First-principles data

Crystal & Case & Theory & Remark & Isotropic ²⁹Si hyperfine coupling a [MHz] & Axial ²⁹Si hyperfine coupling b (A∥ = a + 2b) [MHz] \\
\hline
silicon & (Al_Si–Ni_i) defect complex, charge 0, spin 1/2, about Cs symmetry, nucleus: Si with 1 Ni at 2.32 Å and 4 Si at 2.35 to 2.45 Å, 2.32 Å from the atom with the most spin & HSE06 & the isotropic part lacks core polarization & -11.7 & -9.99 \\